First-principles data

| crystal | symmetry | case | theory | remark | result |
|---|---|---|---|---|---|
| Al3NiTi2 | P6_3/mmc | - | HSE | - | magnetic moment 0.49 μB/atom |
| Ag5Au2Cu | I4/mmm | - | AM05 | doubtful: it includes the strain energy of another functional's geometry | mixing energy relative to AuCu3 and AuAg3 in the Pm-3m structure 36.03 meV atom⁻¹ |
| ordered MgSe0.25Te0.75(11-20) surface | R3m | 4.5 Å slab | GGA-PBEsol | - | surface energy σ 0.33 J m⁻² |
| Cl3LiZn | - | neutral chlorine vacancy (4-fold site) in a sheet, supercell of 40 atoms | HISS | doubtful | electron affinity (EA) 3.38 eV |
| Au5BiS4 | P-1 | - | HSE | - | calculated E_g (direct) 0.924 eV |
| WZn3Zr4 | P4/mmm | - | HSEsol | - | calculated energy band gap 0.00 eV |
| Ni3Pd3SnSr2 | P1 | - | r²SCAN | - | calculated energy band gap 0.00 eV |
| LaLuO3 | C2/m | - | GGA-PBEsol | - | formation energy -3.46 eV per atom |
| AgGeInO4(1 0 0) surface | I-4 | 5.4 Å slab | GGA-PBEsol | - | surface energy σ 0.72 J m⁻² |
| Ag4AuGa | Amm2 | - | r²SCAN | - | unit cell dimension a 4.705 Å; b-axis lattice constant 2.920 Å; length of lattice vector c 14.94 Å |
| CrZnSF5 | P1 | Hg substituting for Zn (4-fold site), 1 in 4 | r²SCAN | - | unit cell dimension a 6.060 Å; b-axis lattice constant 7.043 Å; length of lattice vector c 7.198 Å; average nearest-neighbor distance at the 4-coordinate dopant site 2.334 Å; change in average atomic volume 1.095 % |
| ScZr2Bi | Cmcm | (001) surface, 6.4 Å film | r²SCAN | - | workfunction 3.55 eV |
| Al2AuLaPt | - | thin film exposing the (100) face, thickness: approx. 9 Å, indexing: ordered cell | MGGAC | - | calculated energy band gap 0.00 eV |
| N4Ti4V(0 0 1) surface | I4/m | 8.4 Å slab | r²SCAN | - | surface energy σ 1.66 J m⁻² |
| Na2ZrTeO6 | R-3 | (11-20) surface, 8.3 Å film | GGA-PBEsol | - | electron affinity (EA) 4.65 eV |
| GeLaNRu2(1 0 0) surface | Cmcm | 7.9 Å slab | HSEsol | - | calculated energy band gap 0.00 eV |